Calculated properties

orthorhombic Pt₂Sc₇S₂ (Imm2) | DFT (r2SCAN) | density 5.89 g/cm³ | signed distance to the hull of all other phases (positive above) 33 meV atom⁻¹ | E_coh per atom 5.44 eV atom⁻¹ | total density of states (TDOS) at EF 0.74 per eV per atom
triclinic TiHf₃O₈ (P1̄) | DFT (r2SCAN) | density 8.84 g/cm³ | signed distance to the hull of all other phases (positive above) 27 meV atom⁻¹ | E_coh per atom 7.53 eV atom⁻¹
orthorhombic ZrCuNaSe₃ (Pnma) | DFT (r2SCAN) | density 5.10 g/cm³ | signed distance to the hull of all other phases (positive above) -25 meV atom⁻¹ | E_coh per atom 4.29 eV atom⁻¹
CsPrZnTe3 (Cmcm) | DFT (r2SCAN) | density 5.13 g/cm³ | signed distance to the hull of all other phases (positive above) -5 meV atom⁻¹ [experimental value: density = 5.379 g/cm³ (orthorhombic, 153 K, calculated from X-ray cell)]
rhombohedral Tl₂LiAs (R3m) | DFT (r2SCAN) | density 7.64 g/cm³ | signed distance to the hull of all other phases (positive above) 13 meV atom⁻¹ | E_coh per atom 2.43 eV atom⁻¹ | total density of states (TDOS) at EF 0.17 per eV per atom
hexagonal lithium niobite (LiNbO₂) (P6₃/mmc) | DFT (r2SCAN) | density 5.75 g/cm³ | E_coh per atom 6.02 eV atom⁻¹
tetragonal Ga₂Sc₂Y₂O (I4/mmm) | DFT (r2SCAN) | density 4.95 g/cm³ | signed distance to the hull of all other phases (positive above) -61 meV atom⁻¹ | E_coh per atom 5.01 eV atom⁻¹ | total density of states (TDOS) at EF 0.21 per eV per atom
rhombohedral GaFe₁₂Si₃ (R3̄m) | DFT (r2SCAN) | density 7.52 g/cm³ | signed distance to the hull of all other phases (positive above) 33 meV atom⁻¹ | E_coh per atom 4.71 eV atom⁻¹ | total density of states (TDOS) at EF 0.71 per eV per atom
rhombohedral EuLaN₂ (R3̄m) | r2SCAN+rVV10 | density 7.69 g/cm³ | signed distance to the hull of all other phases (positive above) 38 meV atom⁻¹ | E_coh per atom 5.43 eV atom⁻¹ | total density of states (TDOS) at EF 0.76 per eV per atom
rhombohedral Al₄Zr₂HfC₆ (R3̄m) | DFT (r2SCAN) | density 5.72 g/cm³ | signed distance to the hull of all other phases (positive above) 29 meV atom⁻¹ | E_coh per atom 6.58 eV atom⁻¹ | total density of states (TDOS) at EF 0.14 per eV per atom
trigonal RaSi₄O₉ (P321) | DFT (r2SCAN) | density 4.76 g/cm³ | signed distance to the hull of all other phases (positive above) 32 meV atom⁻¹ | E_coh per atom 6.32 eV atom⁻¹
tetragonal GaZn₂AgS₄ (I4̄2m) | DFT (r2SCAN) | density 4.42 g/cm³ | signed distance to the hull of all other phases (positive above) 10 meV atom⁻¹ | E_coh per atom 3.36 eV atom⁻¹
tetragonal Cu₃SbTe₄ (I4̄2m) | hybrid DFT (HSE06) | density 6.06 g/cm³ | signed distance to the hull of all other phases (positive above) -14 meV atom⁻¹
monoclinic Mn₃Ni₂O₈ (C2/m) | r2SCAN+U+rVV10 | density 5.32 g/cm³ | signed distance to the hull of all other phases (positive above) 37 meV atom⁻¹
tetragonal Al₄Cu₁₅Ge (P4/mmm) | DFT (r2SCAN) | density 7.76 g/cm³ | signed distance to the hull of all other phases (positive above) 18 meV atom⁻¹ | E_coh per atom 3.98 eV atom⁻¹ | total density of states (TDOS) at EF 0.26 per eV per atom
orthorhombic InZnCa (Pnma) | DFT (r2SCAN) | density 5.16 g/cm³ | signed distance to the hull of all other phases (positive above) -12 meV atom⁻¹ | E_coh per atom 2.45 eV atom⁻¹ | total density of states (TDOS) at EF 0.36 per eV per atom
monoclinic W₂Gd₂O₉ (P2₁/c) | r2SCAN+U | density 8.50 g/cm³ | signed distance to the hull of all other phases (positive above) -3 meV atom⁻¹
barytocalcite barium calcium carbonate | DFT (r2SCAN) | density 3.70 g/cm³ | signed distance to the hull of all other phases (positive above) -3 meV atom⁻¹ | E_coh per atom 6.08 eV atom⁻¹ [experimental value: density = 3.65 g/cm³ (barytocalcite, calculated from X-ray cell)]
orthorhombic In₃Mg₁₃ (Amm2) | DFT (r2SCAN) | density 3.02 g/cm³ | signed distance to the hull of all other phases (positive above) 37 meV atom⁻¹ | E_coh per atom 1.89 eV atom⁻¹ | total density of states (TDOS) at EF 0.34 per eV per atom
cubic Al₃₂C (Pm3̄m), treated as non-magnetic | DFT (r2SCAN) | density 2.82 g/cm³ | E_coh per atom 3.67 eV atom⁻¹ | total density of states (TDOS) at EF 0.377 per eV per atom
trigonal PdK₂C₂ (P3̄m1) | DFT (r2SCAN) | density 2.91 g/cm³ | signed distance to the hull of all other phases (positive above) -25 meV atom⁻¹ | E_coh per atom 4.27 eV atom⁻¹
hexagonal Ni₆YSi₄ (P6̄m2) | DFT (r2SCAN) | density 6.72 g/cm³ | signed distance to the hull of all other phases (positive above) 4 meV atom⁻¹ | E_coh per atom 5.29 eV atom⁻¹ | total density of states (TDOS) at EF 0.50 per eV per atom
tetragonal Ir₅Hf₃B₂ (P4/mbm) | r2SCAN+rVV10 | density 17.65 g/cm³ | signed distance to the hull of all other phases (positive above) 85 meV atom⁻¹ | E_coh per atom 7.96 eV atom⁻¹ | total density of states (TDOS) at EF 0.24 per eV per atom
hexagonal Mn₃N (P6₃22) | optB86b-vdW | density 7.48 g/cm³ | signed distance to the hull of all other phases (positive above) 57 meV atom⁻¹ | total density of states (TDOS) at EF 1.03 per eV per atom
Zr3TaFe8 (R3m) | DFT (r2SCAN) | density 8.59 g/cm³ | signed distance to the hull of all other phases (positive above) 16 meV atom⁻¹ | E_coh per atom 5.35 eV atom⁻¹ | total density of states (TDOS) at EF 0.62 per eV per atom
cubic W₁₃Ti₃ (Pm3̄m) | DFT (r2SCAN) | density 16.65 g/cm³ | signed distance to the hull of all other phases (positive above) 20 meV atom⁻¹ | E_coh per atom 7.41 eV atom⁻¹ | total density of states (TDOS) at EF 0.52 per eV per atom
orthorhombic Zr₆ON₂ (Pnnm) | r2SCAN+rVV10 | density 6.83 g/cm³ | signed distance to the hull of all other phases (positive above) 36 meV atom⁻¹ | E_coh per atom 6.97 eV atom⁻¹ | total density of states (TDOS) at EF 0.70 per eV per atom
tetragonal GaTa₅B₂ (I4/mcm) | DFT (r2SCAN) | density 14.50 g/cm³ | signed distance to the hull of all other phases (positive above) 19 meV atom⁻¹ | E_coh per atom 7.45 eV atom⁻¹ | total density of states (TDOS) at EF 0.41 per eV per atom
orthorhombic CuPt₂Zr (Pmmn) | DFT (r2SCAN) | density 14.40 g/cm³ | signed distance to the hull of all other phases (positive above) -24 meV atom⁻¹ | E_coh per atom 6.12 eV atom⁻¹ | total density of states (TDOS) at EF 0.35 per eV per atom
trigonal Cu₃CsS₂ (P3̄m1) | DFT (r2SCAN) | density 3.93 g/cm³ | signed distance to the hull of all other phases (positive above) -36 meV atom⁻¹ | E_coh per atom 3.67 eV atom⁻¹
monoclinic Ca₅B₃O₉F (Cm) | DFT (r2SCAN) | density 2.91 g/cm³ | signed distance to the hull of all other phases (positive above) 4 meV atom⁻¹ | E_coh per atom 6.31 eV atom⁻¹
Magnéli phase V5O9 (P-1) | r2SCAN+U+rVV10 | density 4.71 g/cm³ | signed distance to the hull of all other phases (positive above) 2 meV atom⁻¹ | total density of states (TDOS) at EF 0.14 per eV per atom